Simulation summary

When FeCl2 (space group R-3m) is calculated with HSE06, the computed energy gap is 0.00 eV.
When triclinic BiSb$_{3}$P$_{4}$O$_{4}$ (space group P1, No. 1) is calculated with B3PW91, the computed energy gap is 1.38 eV.
When orthorhombic BaRuN$_{3}$ (space group Pmc2$_{1}$, No. 26) is calculated with TPSS, the computed energy gap is 0.00 eV.
When monoclinic C$_{12}$H$_{12}$S$_{4}$ (space group C2/m, No. 12) (under 4.5 GPa) is calculated with LDA, the computed energy gap is 1.65 eV.
When cubic krypton (space group Fm-3m, No. 225) is calculated with HSE06+D3, the computed energy gap is 8.64 eV. Measurements on Kr (solid) find a band gap of 11.6 eV (ionization to conduction band bottom).
When trigonal BaCuSO$_{6}$ (space group P312, No. 149) is calculated with revTPSS, the computed energy gap is 0.00 eV.
We ran PBEsol on monoclinic Cd$_{2}$Ge$_{2}$Sb$_{3}$P (space group C2, No. 5) and found that its computed energy gap is 0.00 eV.
We ran HSE06 on tetragonal PtPd$_{4}$Zn$_{5}$ (space group P4/mmm, No. 123) and found that its computed energy gap is 0.00 eV.
When monoclinic Nb$_{2}$VN$_{3}$ (space group Cm, No. 8) (uniaxial [100] strain of +1.2%) is calculated with r2SCAN, the computed energy gap is 0.00 eV.
When AgNi2SbTe4 (space group I-42m) is calculated with HSE06 (remark: doubtful: it relaxed to a cell whose proportions differ from the given one's by over 8%), the computed energy gap is 0.00 eV.
We ran vdW-DF-cx on tetragonal Zr$_{5}$In$_{2}$Sn (space group I4/mmm, No. 139) and found that its computed energy gap is 0.00 eV.
When tetragonal carbon bisulfide (space group P4$_{2}$/mnm, No. 136) (under 2 GPa) is calculated with LDA, the computed energy gap is 1.73 eV.